Computed values

formula & symmetry & system & method & remark & formation energy [eV] \\
\hline
orthorhombic AuSbTe₂ & Cmmm, orthorhombic & neutral tellurium-on-antimony antisite (Te_Sb), 32-atom cell, μi = μi(pure element) & PET-OMAD-S (machine-learned potential) & - & -0.05 \\
rhombohedral Hf₃Zr₄VN₈ & R-3m, rhombohedral & neutral nitrogen vacancy defect (Va_N) (next to 3 Hf and 3 Zr), 32-atom cell, μi = μi(pure element) & MACE-MPA-0 (machine-learned potential) & - & 3.29 \\
monoclinic Rh₂Ni₅Al₇ & P2/m, monoclinic & neutral aluminum vacancy defect (v_Al) (site 1 of 4), 28-atom cell, μi = μi(pure element) & LDA & doubtful: it includes the strain energy of another functional's geometry & 3.00 \\
trigonal MgCd₅S₆ & P3m1, trigonal & neutral cadmium vacancy defect (v_Cd) (site 3 of 5), 48-atom cell, μi = μi(pure element) & GGA-PBEsol & - & 4.15 \\
rhombohedral ordered Hf₀.₅Zr₀.₅Ge & R-3m, rhombohedral & neutral zirconium vacancy defect (v_Zr), 28-atom cell, μi = μi(pure element) & rev-vdW-DF2 & doubtful: it includes the strain energy of another functional's geometry & 3.99 \\
WRu2Zn & Fm-3m & neutral Zn-on-W antisite, 32-atom cell, from the pure elements & HSE & doubtful: it includes the strain energy of another functional's geometry & 1.35 \\
Mg4Au5Al & P4/mmm & neutral Al vacancy, 40-atom cell, from the pure elements & PET-OMat-S (machine-learned potential) & - & 0.57 \\
monoclinic CsMgAgSe₂ & C2/m, monoclinic & neutral silver-on-magnesium antisite (Ag_Mg), 30-atom cell, μi = μi(pure element) & LDA & - & 3.04 \\
HfTiMnRh & P4mm & neutral Rh-on-Hf antisite, 32-atom cell, from the pure elements & GGA-PBEsol & - & 1.10 \\
orthorhombic ordered Ga₀.₇₅Al₀.₂₅P₀.₅Sb₀.₅ & Amm2, orthorhombic & neutral aluminum vacancy defect (v_Al), 32-atom cell, μi = μi(pure element) & GGA-PBEsol & - & 2.31 \\
tetragonal Mg₃Sc₄Al & P4/mmm, tetragonal & neutral magnesium vacancy defect (v_Mg) (14-fold site), 32-atom cell, μi = μi(pure element) & r²SCAN & - & 1.89 \\
La2Fe2GeSi & P4mm & neutral Fe interstitial, 24-atom cell, from the pure elements & GGA-PBEsol & - & 1.62 \\